Simulation summary

The neutral In_{Au} defect in In4AuNi (P4/mmm) (supercell size: 24 atoms) was studied in optPBE-vdW, where its density of electronic states g(E) within roughly 0.4 eV on either side of the Fermi level equals 0.420 states/eV per atom. A neutral Zn interstitial in LaAg9Zn3 (P-1) (26-atom cell) was studied in BEEF-vdW, where its density of electronic states g(E) within roughly 0.4 eV on either side of the Fermi level equals 0.384 states/eV per atom. Within r2SCAN+SOC, W substituting for Ti in Ti4O5 (I4/m) (1 in 16) is found to have a density of electronic states g(E) within roughly 0.4 eV on either side of the Fermi level of 0.429 states/eV per atom. Within r2SCAN+SOC, the neutral V_{Sb} defect in filled skutterudite Os4BaSb12 (supercell size: 34 atoms) is found to have a density of electronic states g(E) within roughly 0.4 eV on either side of the Fermi level of 0.461 states/eV per atom. Within r2SCAN+SOC, the Ge_{Si} defect in WTa2HfSi2 (Fmm2) (1 of 12 replaced) is found to have a density of electronic states g(E) within roughly 0.4 eV on either side of the Fermi level of 0.525 states/eV per atom. Within HSE06, the neutral Cu_{Au} defect (11-fold site) in CuAu5Mn (P4/mmm) (supercell size: 28 atoms) is found to have a density of electronic states g(E) within roughly 0.4 eV on either side of the Fermi level of 0.199 states/eV per atom, a spin polarization near the Fermi level of -3.94 %, a total magnetic moment per cell of 19.32 Bohr magnetons and a largest atomic spin magnetic moment of 4.581 Bohr magnetons. The Pb_{Mg} defect in Al2GaZnMg (I4mm) (1 of 5 replaced) was studied in LDA, where its density of electronic states g(E) within roughly 0.4 eV on either side of the Fermi level equals 0.264 states/eV per atom. A neutral B interstitial in Au2Cu4Sn3Bi3 (P3m1) (36-atom cell) was studied in MS-B86bl, where its density of electronic states g(E) within roughly 0.4 eV on either side of the Fermi level equals 0.374 states/eV per atom. Within HSE06, a neutral In-on-Au antisite (next to 5 In and 3 Sb) in Au4In4Bi3Sb (Cm) (36-atom cell) is found to have a density of electronic states g(E) within roughly 0.4 eV on either side of the Fermi level of 0.347 states/eV per atom. 1T-NbS2 (P-3m1) was studied in LDA, where its density of electronic states g(E) within roughly 0.4 eV on either side of the Fermi level equals 0.533 states/eV per atom. Cd substituting for Ga (site 1 of 3) in Mg2CuGa8 (Cmmm) (1 in 24) was studied in GGA-PBEsol, where its density of electronic states g(E) within roughly 0.4 eV on either side of the Fermi level equals 0.368 states/eV per atom. Within optB86b-vdW, full-Heusler Co2FeGe is found to have a density of electronic states g(E) within roughly 0.4 eV on either side of the Fermi level of 1.179 states/eV per atom, a spin polarization near the Fermi level of -67.25 % and a largest atomic spin magnetic moment of 2.778 Bohr magnetons. Within LAK, the Br_{S} defect (4-fold site) in V3S4 (P6_3/m) (12.5% Br doping) is found to have a density of electronic states g(E) within roughly 0.4 eV on either side of the Fermi level of 0.369 states/eV per atom. AlTiN2 (I-42d) was studied in WC, where its density of electronic states g(E) within roughly 0.4 eV on either side of the Fermi level equals 0.533 states/eV per atom. A neutral Cu vacancy (site 4 of 4) in AgCu8In3 (P3m1) (36-atom cell) was studied in GGA-PBEsol, where its density of electronic states g(E) within roughly 0.4 eV on either side of the Fermi level equals 0.334 states/eV per atom. The B_{Si} defect (site 6 of 6) in Si2CGe (Pmm2) (1 of 24 replaced) was studied in r²SCAN, where its density of electronic states g(E) within roughly 0.4 eV on either side of the Fermi level equals 0.105 states/eV per atom. Within r²SCAN, TiHfSc14 (Amm2) is found to have a density of electronic states g(E) within roughly 0.4 eV on either side of the Fermi level of 1.552 states/eV per atom. FeCu3S4 (I-42m) was studied in LDA, where its density of electronic states g(E) within roughly 0.4 eV on either side of the Fermi level equals 0.632 states/eV per atom, its spin polarization near the Fermi level equals 20.89 % and its largest atomic spin magnetic moment equals 2.738 Bohr magnetons. Within GGA-PBEsol, a neutral Ni vacancy (6-fold site) in W4Ni9 (R-3m) (52-atom cell) is found to have a density of electronic states g(E) within roughly 0.4 eV on either side of the Fermi level of 1.126 states/eV per atom. Within GGA-PBEsol, the Nb_{Ti} defect (next to 8 Ti and 4 Zn) in ZnAuTi4 (P4/mmm) (1 of 16 replaced) is found to have a density of electronic states g(E) within roughly 0.4 eV on either side of the Fermi level of 0.812 states/eV per atom. Within mBEEF, Zr4NiSn (P4/mcc) is found to have a density of electronic states g(E) within roughly 0.4 eV on either side of the Fermi level of 1.164 states/eV per atom. Cu4Pd8Y (C2/m) was studied in r²SCAN, where its density of electronic states g(E) within roughly 0.4 eV on either side of the Fermi level equals 0.752 states/eV per atom. La3CSb (Pm-3m) was studied in HSE06, where its density of electronic states g(E) within roughly 0.4 eV on either side of the Fermi level equals 0.575 states/eV per atom. The Sn_{Si} defect in Ni3Mn2Si (P6_3/mmc) (1 of 6 replaced) was studied in GGA-PBEsol, where its density of electronic states g(E) within roughly 0.4 eV on either side of the Fermi level equals 0.704 states/eV per atom, its spin polarization near the Fermi level equals -23.37 %, its total magnetic moment per cell equals 47.82 Bohr magnetons and its largest atomic spin magnetic moment equals 3.498 Bohr magnetons.